- tetragonal Ni4MgP2(221) [P42/mnm, tetragonal]: RPBE energy of adsorption of CH3 (GGA-RPBE) 0.39 eV
- tetragonal Cu2BaO4 [P4/mnc, tetragonal]: r2SCAN+rVV10 magnetic moment 0.0 Bohr magnetons per atom
- tetragonal CoMgSi [P4/nmm, tetragonal]: DFT (r2SCAN) volumetric mass density 4.26 g cm⁻³, energy relative to competing phases 1 meV per atom, cohesive energy 4.02 eV per atom, D(EF) 0.39 per eV per atom
- rhombohedral Zr2ScKO2N2 [R-3m, rhombohedral]: DFT (r2SCAN) bulk modulus B 155 GPa
- ilmenite-type TiCdO3: DFT-PBEsol volumetric mass density 5.92 g cm⁻³, energy relative to competing phases -22 meV per atom [experiment: density = 5.8 g/cm³ (ilmenite)]
- Li3Zr16Zn29 [R32]: DFT (r2SCAN) shear elastic modulus 67 GPa, tensile modulus 166 GPa
- Hf3CO [R3m]: DFT (r2SCAN) shear elastic modulus 126 GPa, tensile modulus 310 GPa
- monoclinic Ga2Ge2O7 [P21/c, monoclinic], interstitial H (H_i): derived from the study of a defect (r2SCAN, against HSE06's band edges), and from the study of self-trapping (r2SCAN, with the carrier's self-interaction removed) energy change on substituting a proton for a hole -1.71 eV
- MnSi2(P2O7)3 [P21/c]: r2SCAN+U (remark: the magnetic order is undecided) largest local moment 2.55 Bohr magnetons, magnetization 0.11 T, energy by which FM order is favored over the best competing order 0.0 meV per magnetic atom
- monoclinic GaPtGeSe6 [Cm, monoclinic]: r2SCAN+D4 calculated electronic band gap 0.0 eV
- Cu2ZnMo2O8 [P21/c]: hybrid DFT (HSE06) calculated Eg (direct) 2.73 eV
- tetragonal AuCs2 [P42/mnm, tetragonal]: DFT (r2SCAN) formation energy per atom -0.2 eV per atom
- rhombohedral ZnSrAsF [R-3m, rhombohedral]: r2SCAN+rVV10 magnetic moment 0.0 Bohr magnetons per atom
- monoclinic Mo2CrGaO8 [Cm, monoclinic]: r2SCAN+U volumetric mass density 4.98 g cm⁻³, energy relative to competing phases 52 meV per atom
- tetragonal BiNi7Na [P4/nmm, tetragonal]: r2SCAN+rVV10 ⟨γ⟩_Wulff 0.82 J/m2, area fraction of the dominant facet family in the Wulff shape 65 %, particle flatness (Wulff model) 3.6, elongation of the equilibrium crystal habit 1, equilibrium morphology sphericity 0.70, 5 nm particle formation energy 0.135 eV per atom
- tetragonal Al2HgSiAs4 [I-42m, tetragonal]: r2SCAN+rVV10 atomic volume 23 Å³ per atom